Calculated properties

We ran PBE0@PBE on α-cristobalite silicon dioxide (uniaxially strained by +2.4% along [100], zero transverse strain) and found that its calculated bandgap is 8.1 eV. Experiment gives unstrained SiO2 (phase not stated) a band gap of 9.0 eV (indirect).
We ran SevenNet-l3i5 (machine-learned potential) on Bi4PO4I (C2/m, monoclinic) (+2% isotropic strain within the (010) plane) and found that its cell volume per atom is 21 Å^3/atom.
When Mg2AuGe (F-43m, cubic) (with the lattice vectors of Mg2CuGe) is calculated with rSCAN, the calculated bandgap is 0.0 eV.
We ran HSE06 on WMoSe2Te2 (P-6m2) (-0.75% biaxial strain in the (0001) plane) and found that its calculated minimum vertical band gap is 0.992 eV.
When MnZnS2 (Cm, monoclinic) (+1% isotropic strain within the (001) plane) is calculated with PBE, the cell volume per atom is 21 Å^3/atom.
When a two-dimensional crystal of ZrSSe is calculated with PBEsol, the formation energy from the elements is -1.5 eV atom⁻¹.
We ran PBE on SnSi2Ge3 (I-4m2) (+1.5% biaxial strain in the (001) plane, other dimensions held) and found that its energy relative to the unstrained structure is 4.870 meV atom⁻¹ and its mean in-plane stress (negative in compression) is 2.045 GPa.
We ran PBE on Ta5Al2C3 (R-3m, rhombohedral) (+2% biaxial strain in (0001), no Poisson relaxation) and found that its electronic density of states near the Fermi level (within about 0.2 eV) is 0.260 states/eV per atom, its energy relative to the unstrained structure is 17.09 meV atom⁻¹ and its mean in-plane stress (negative in compression) is 9.333 GPa.